Ge–O bond cleavage in Ge(OH)3-OGeH3 (a cluster model of GeO2) by H2O2 in aqueous solution with the reagent's O–O bond left intact, 3 additional explicit H₂O, etchant at 1 mol L⁻¹, associative reaction path by PBE0-D3(BJ)/SMD//B3LYP-D4 (remark: this method missed its lab check) -> Gibbs free energy barrier at 25 °C (largest rise from the reactants or any preceding minimum) 53.5 kJ mol⁻¹, log10 of the per-bond transition state theory rate in s⁻¹ at 25 °C in 1 M etchant 3.4
Si-N bond breaking by acid hydrolysis (H3O⁺ in water, Si3N4 cluster model Si(NH2)F2-NH2), with 3 extra explicit water molecules and 1 M etchant, via an associative route other than the lowest route identified by PBE0-D3(BJ)/SMD//B3LYP-D4 (remark: this method missed its lab check; rough, as a constrained structure stands in for a saddle; ωB97M-V's Si-N barriers are far below those from measured etch rates) -> Gibbs free energy barrier at 25 °C (largest rise from the reactants or any preceding minimum) 66.8 kJ mol⁻¹